Computed values

We ran r2SCAN+U on CdZn2V6O12 (I-4, tetragonal) and found that its D_calc is 5.31 g/cm3 and its E_compound − E_competing phases is 8 meV atom⁻¹. We ran DFT-HSE06 on Rb3IO5 (Cmcm, orthorhombic) and found that its average volume per atom is 20.0 Å3/atom. When NaAgHgCl5 (Cc, monoclinic) is calculated with r2SCAN+rVV10, the D_calc is 4.19 g/cm3, the E_compound − E_competing phases is 50 meV atom⁻¹ and the cohesive energy is 2.47 eV atom⁻¹. We ran DFT-r2SCAN on Ti7Fe9Al2 (R-3m, rhombohedral) and found that its E_f is -0.24 eV atom⁻¹. We ran DFT-PBE on YbCuGa3 (C2/m, monoclinic) and found that its E_f is -0.40 eV atom⁻¹. When Li2CdO2 (Fdd2, orthorhombic) is calculated with a learned potential, which relaxed it where DFT didn't, the relaxed volume (MLIP only) is 10.68 Å3/atom, the formation energy (MLIP relaxation, no DFT) is -1.705 eV atom⁻¹ and the E_hull (ML potential only, no DFT relaxation) is 73 meV atom⁻¹. We ran r2SCAN+U on Co3Al3Cr2O12 (R3, rhombohedral) and found that its largest site-resolved magnetic moment is 2.41 Bohr magnetons, its net magnetization is 0.00 T and its energy by which FM order is favored over the best competing order is -81 meV per magnetic atom. When Rb2CuCrF6 (Fm-3m) is calculated with r2SCAN+U, the average volume per atom is 14.3 Å3/atom.